At the PBE0-D3(BJ)//ωB97X-D3(BJ) level, the gas-phase dissociation GeH2I2 → GeH2I + I (remark: not checked against measurements) shows a bond dissociation energy at 0 K of 2.72 eV.